Calculated properties

| compound | symmetry | system | functional | remark | result |
|---|---|---|---|---|---|
| wurtzite InN | No. 186 | In-site Nb, for atomic reservoirs at Δμ(Nb) = -2.58 eV and Δμ(In) = 0 eV, zero being the pure element | r²SCAN with HSE06 band edges + a hydrogenic model with r²SCAN's band mass | an unsure finite-size correction; not checked against measurements | defect formation energy at the valence band maximum (q = +1) -2.02 eV; defect formation energy at the valence band maximum (q = 0) -1.35 eV |
| Zn-substituted BeO in the zinc blende structure, with a Zn cation site fraction of 33.3% | - | 0 GPa, Be32Zn16O48 quasirandom supercell, single configuration | r²SCAN+rVV10 | not checked against measurements | a lattice parameter 4.041 Å |
| the gas-phase protolysis InCp + CH3C(O)OH → In(CH3C(O)O) + CpH | - | - | PW6B95-D3(BJ)//ωB97X-D3(BJ) | the same calculation in ωB97M-V missed its lab check on activation energies | H(TS) − H(separated reactants) at 298 K on the singlet (S = 0) surface 52.0 kJ mol⁻¹ |
| fluorinated monoclinic HfO2(001) surface with 7.6 bridging F atoms per nm² | - | C atom (bonded to H, N and C; one of 2 alike) of intact adsorbed pyridine, adsorbate coverage of 0.95 per nm² | PBEsol ΔSCF on r²SCAN+rVV10 geometries | its lab check passed, but had no case like this; one of several forms of this termination; the surface is metastable, as it has a lower form | C 1s BE (vs. E_vac of the adsorbate-free surface, one-point calibration to experiment) 291.71 eV |